GdScO3 (space group Imma) by r2SCAN -> hole mass (along a) 0.70 m_e, hole mass (along c) 1.6 m_e, hole mass (along b) 2.8 m_e
LiVS2 (space group P-3m1) by r2SCAN -> log moment slope with log volume 0.36, hydrostatic bulk modulus 61.0 GPa